DFT results

When Pt3Pd3Hf2 (Fmmm) is calculated with PET-OMAD-S (machine-learned potential), the bulk modulus is 205 GPa.